Calculated properties

Q: What does r2SCAN+rVV10 give for the monoclinic Zr2NiAs (111) surface in #11 (without spin polarization)?
A: The surface energy is 1.82 J/m².

Task: estimate the the Boltzmann equation for a metal (on r2SCAN's electron-phonon coupling, with PBEsol's spin-orbit correction) result for cubic Sc3HfN4 in #221.
Answer: electronic mean free path ℓ at T = 300 K from r²SCAN, with any spin–orbit coupling correction included 16.4 nm, phonon contribution to the electrical resistivity at 300 K 11.31 micro-ohm cm, r2SCAN resistivity of a square wire of width 8 nm at 300 K, including any spin-orbit correction 25.4 micro-ohm cm, τ_Drude (300 K, r2SCAN, SOC-corrected where applicable) 16.9 fs, ratio of worst-direction to best-direction resistivity in r2SCAN, after any SOC correction 1.00 and phonon-limited resistivity at 300 K along the most conductive direction (r2SCAN, with any spin-orbit correction) 11.31 micro-ohm cm

Q: What does r2SCAN+rVV10 give for the monoclinic OsSbTe (010) surface in #14?
A: The valence band maximum below the vacuum level is 4.79 eV.

Q: What does r2SCAN+DMFT at 600 K with a fixed double counting, paramagnetic, with an assumed rate for phonons give for MnNi3Ge2 in P21/m (double counting: fixed, bands: r2scan, kelvin: 600)?
A: The ρ_DMFT(600 K) is 147 micro-ohm cm and the S (DMFT, 600 K) is 0.9 uV/K.

Q: What does Meep, on r2SCAN with the gap of HSE06 give for Ba3In2O6 in I4/mmm?
A: The metalens zone efficiency at 532 nm is 31 %.

Q: What does r2SCAN+rVV10 give for hexagonal InGa3Te4 in #186?
A: The lattice thermal conductivity along the most conductive direction at 300 K (BTE, r2SCAN) is 11.80 W m-1 K-1.

Q: What does r²SCAN give for the tetragonal Sm2TlH2 (105) surface in #139?
A: The surface energy is 1.18 J/m².

Task: estimate the r²SCAN result for the (100) surface of CdInPS in Pmn21.
Answer: surface energy 0.59 J/m²

Task: estimate the r²SCAN result for the (001) surface of Ba3LaO4 in C2/m.
Answer: vacuum work function 2.56 eV

Task: estimate the r2SCAN+rVV10 result for monoclinic LaSbS3 in #14.
Answer: mass density 4.61 g/cm^3, decomposition energy (negative if stable) 37 meV/atom and atomisation energy per atom 4.63 eV per atom

Task: estimate the r²SCAN result for cubic BiRhSe in #198.
Answer: bulk modulus B 112 GPa

Q: What does r2SCAN+rVV10 give for orthorhombic Zr3GeSi in #65?
A: The ωp (E ∥ a) is 3.31 eV, the ħω_p,b is 3.24 eV, the plasma energy along the c direction is 3.72 eV and the ωp (maximum over directions) is 3.72 eV.

Q: What does r²SCAN give for orthorhombic Mn3Sn2 in #62?
A: The ΔHf is -0.06 eV per atom.

Task: estimate the r²SCAN result for Zr2Co3Ge4 in Cmce.
Answer: ωp,mid/ωp,max (principal values) 0.76, solar absorptance αs (flat surface) 47 %, T_vis (daylight, 10 nm thick film) 27 %, −ε′/ε″ (633 nm) 0.00, reflectance (633 nm) 48 % and difference in reflectivity between polarization directions at a wavelength of 633 nm 3 points

Task: estimate the r²SCAN result for cubic LiB6 (lithium hexaboride) in #221.
Answer: transparency bandwidth above the lowest plasmon energy 1.49 eV, width of the spectral range with hyperbolic behavior 0.00 eV, chroma C* 90, L* 70, CIELAB a* 38 and CIELAB b* 81

Q: What does r2SCAN+rVV10 give for the antipolar orthorhombic zirconium(IV) oxide (111) surface?
A: The surface energy is 1.74 J/m².
As measured, ZrO2 (monoclinic, P21/c) has a mean surface energy of 2.9 J/m² (surface enthalpy, hydrated surface, averaged over facets, calorimetry on nanoparticles).

Task: estimate the r2SCAN+U result for LaCrTeO6 in P-31c.
Answer: phonon mean free path at 50% cumulative lattice thermal conductivity at 300 K (BTE, r2SCAN+U) 25.1 nm and 4-phonon to total scattering rate ratio τ_4ph⁻¹/τ_tot⁻¹ for heat-carrying modes (phonon BTE, r2SCAN+U, 300 K) 4.4 %

Q: What does Boltzmann equation in r2SCAN give for orthorhombic LiBr·H2O in #63?
A: The average phonon broadening relative to mode frequency at 300 K from the BTE with the r2SCAN functional is 30.70 %.

Task: estimate the Boltzmann equation in r2SCAN+rVV10 result for orthorhombic Pr4AgTe3 in #65.
Answer: r2SCAN BTE coherent share of κ_lat at 300 K 2.92 % and mean phonon Γ/ω (r2SCAN+vdW, 300 K) 0.8 %

Q: What does r²SCAN give for B2 iron rhodium?
A: The mass density is 9.84 g/cm^3, the decomposition energy (negative if stable) is -32 meV/atom, the atomisation energy per atom is 5.29 eV per atom and the DOS(EF) is 0.86 per eV per atom.

Q: What does r2SCAN+rVV10 give for CaCd2Se2S in Cmc21?
A: The magnetization M is 0.00 μB/atom.

Q: What does r²SCAN give for orthorhombic CuSbSe in #31?
A: The magnetization M is 0.00 μB/atom.

Q: What does r²SCAN give for tetragonal Nb2S in #129?
A: The lowest principal value of ρe-ph at 300 K from the r2SCAN functional is 48.40 micro-ohm cm, the resistivity ratio of the least conductive to the most conductive direction at the r2SCAN level is 4.02, the phonon-limited resistivity at 77 K from the Ziman formula (r2SCAN) is 9.75 micro-ohm cm, the r2SCAN phonon-limited TCR at 300 K is 0.368 % per K, the Drude mean free time of electrons at 300 K from the r2SCAN functional is 5.8 fs and the r2SCAN plasma frequency is 3.62 eV.

Task: estimate the r²SCAN result for beta-NaFeO2-type lithium gallium disulfide.
Answer: ΔHf -1.19 eV per atom